aluminum indium phosphide (AlIn2P3) (space group #182) by WC (remark: doubtful: it includes the strain energy of another functional's geometry) -> energy of mixing from AlP and InP in the P63/mmc structure 68.60 meV/atom